{"compound": "Ca2CoCuO4", "space_group": "Cmmm", "method": "GGA-PBEsol", "remark": "doubtful: the cell and its end members may not have kept one structure", "excess enthalpy over a mechanical mixture of Cmmm CaCuO2 and Cmmm CaCoO2 [meV/atom]": -3.552}